{"formula": "cubic SnOS (001) surface", "sg": "P213", "case": "5.7 Å film", "xc": "GGA-PBEsol", "conduction band minimum below the vacuum level [eV]": 5.45}
{"formula": "tetragonal TiCuAl4", "sg": "I4/mmm", "case": "Ge_Al, 6.25% Ge", "xc": "GGA-PBEsol", "remark": "doubtful", "N(E) within ~0.4 eV of EF [states/eV per atom]": 0.671}
{"formula": "orthorhombic ordered Ge0.25Si0.75O2", "sg": "Cmmm", "case": "Ag_Si (site 1 of 2), 1 in 12", "xc": "GGA-PBEsol", "lattice constant a [angstrom]": 6.038, "lattice constant b [angstrom]": 6.116, "unit-cell edge length c [angstrom]": 5.517, "average of the 6 shortest interatomic distances from the doping site [angstrom]": 1.987, "lattice volume change on a per-atom basis [%]": 3.036}
{"formula": "orthorhombic Li2Mg (100) surface", "sg": "Cmcm", "case": "12.2 Å film", "xc": "GGA-PBEsol", "remark": "doubtful: it includes the strain energy of another functional's geometry", "surface energy per unit area [J m-2]": 0.64}